Simulation summary

With DFT-r2SCAN, we obtain for trigonal RbMgSbBr₆ (P312) (remark: doubtful) an electron effective mass of 1.13 m₀.
Calculations on trigonal NdAlSiGe (P3m1) with MACE-MPA-0 (machine-learned potential) yield a bulk modulus B_0 of 74 GPa.
Calculations on a (010) film of Ti4Fe2As3 (about 11 Å thick ({10-10} on the underlying hexagonal axes), with Nb for the outermost Ti) with DFT-HSE06 yield a N(E) within ~0.2 eV of E_F of 0.228 states/eV per atom, a spin polarisation of the electronic states near the Fermi level of -59.46 % and a maximum local spin moment of 3.032 μ_B.
With DFT-PBEsol, we obtain for the rhombohedral Sr-Ir-Cu-Zn compound SrIrCuZn (11-20) surface (R3m) (6.4 Å thin film) a N(E) within ~0.2 eV of E_F of 0.534 states/eV per atom.
With DFT-HSE06, we obtain for the (11-20) surface of Sc3HfC2S2 (P3m1) (5.1 Å film) (remark: doubtful) a N(E) within ~0.2 eV of E_F of 0.294 states/eV per atom.
With optPBE-vdW, we obtain for the neutral hydrogen interstitial in rhombohedral calcium lanthanum iron oxide (Ca₂LaFeO₆) (R-3) (relative to the pure elements, supercell of 40 atoms) (remark: not the ground state; doubtful: it includes the strain energy of another functional's geometry) a formation enthalpy of -0.40 eV.
Calculations on the tetragonal Ca-Mg compound Ca₄Mg (101) surface (I4/m) (11.1 Å thin film) with DFT-PBEsol yield a N(E) within ~0.2 eV of E_F of 1.255 states/eV per atom.
When undoped BN (hexagonal, P63/mmc) is measured, the band gap is 5.95 eV (single crystal, direct). With GFN1-xTB (tight binding), we obtain for indium at the boron position in wurtzite boron nitride (site fraction 1/36) a calculated largest energy gap near the Fermi level of 7.733 eV and a calculated occupied-unoccupied gap of 7.733 eV.
Calculations on Hg substituting for Zn in Pd8Zn2P (P4/mmm) (1 in 8) with DFT-r2SCAN yield a substitutional energy of 0.72 eV.
Calculations on a neutral Ar interstitial in MgZnGa (C2/m) (24-atom cell, from the pure elements) with DFT-PBEsol yield a formation enthalpy of 4.06 eV.
Calculations on a neutral Te vacancy (next to 3 Ge) in Ge2Bi2S2Te3 (R3m) (36-atom cell, from the pure elements) with vdW-DF2 (remark: doubtful: it includes the strain energy of another functional's geometry) yield a formation enthalpy of 1.37 eV.
Calculations on rhombohedral Nb-Zn-Ga compound Nb₂Zn₃Ga (R-3m) with DFT (LDA) yield a N(E) within ~0.4 eV of E_F of 0.461 states/eV per atom.